{"compound": "(101) AlFe4Si3 surface", "space_group": "No. 123", "system": "outermost layer half a plane of Fe, subsurface 2 Si, 2 Fe and AlSi", "method": "DFT-r2SCAN", "E_vac − EF [eV]": 4.68}
{"compound": "AgSnO(PO4)", "space_group": "C2/c", "system": "Sb on Sn's site", "method": "DD-RSH-CAM", "transition level ε(+1/-1) measured from the VBM [eV]": 4.09, "transition level ε(+1/-1) measured down from the CBM [eV]": 1.01}
{"compound": "MgCd4Se5", "space_group": "I-4", "system": "Se on Cd's site", "method": "r²SCAN+rVV10 with HSE06 band edges", "transition level ε(+2/+1) measured from the VBM [eV]": 0.29, "transition level ε(+2/+1) measured down from the CBM [eV]": 1.65, "transition level ε(+1/0) measured from the VBM [eV]": 0.61, "transition level ε(+1/0) measured down from the CBM [eV]": 1.33, "transition level ε(0/-1) measured from the VBM [eV]": 1.65, "transition level ε(0/-1) measured down from the CBM [eV]": 0.29}
{"compound": "(221) Ba3ScCO3F7 surface", "space_group": "No. 63", "system": "outermost layer F, subsurface O, from the bulk band edges", "method": "DFT-r2SCAN", "E_vac − E_CBM [eV]": 1.30}
{"compound": "(110) BaSi6ON8 surface", "space_group": "No. 44", "system": "outermost layer half a plane of Ba, subsurface N, from the bulk band edges", "method": "DFT-r2SCAN", "valence band maximum below the vacuum level [eV]": 4.94}
{"compound": "Zn5SeS4", "space_group": "I-4m2", "system": "Se on Zn's site, site 4e at 0 0 0.2, in the growth that favours it most", "method": "r²SCAN with HSE06 band edges", "formation energy at the VBM for charge state +2 [eV]": 0.94, "formation energy at the VBM for charge state +1 [eV]": 1.27, "formation energy at the VBM for charge state 0 [eV]": 2.06, "formation energy at the VBM for charge state -1 [eV]": 4.16, "formation energy at the VBM for charge state -2 [eV]": 6.44}
{"compound": "NaInI4 (sodium tetraiodoindate)", "space_group": "No. 14", "system": "(10-3) surface plane, outermost layer Na0.5I (out of NaInI4), subsurface Na0.5InI3 (out of NaInI4) and NaInI4", "method": "r²SCAN+rVV10", "tensile surface stress τ averaged over in-plane directions [N/m]": 0.0}
{"compound": "ScY3O6", "space_group": "No. 148", "system": "Cl-for-O substitution, site 18f at 0.03 0.21 0.4", "method": "DFT-HSE06", "transition level ε(+1/0) measured from the VBM [eV]": 5.37, "transition level ε(+1/0) measured down from the CBM [eV]": 0.82, "transition level ε(0/-1) measured from the VBM [eV]": 5.71, "transition level ε(0/-1) measured down from the CBM [eV]": 0.48}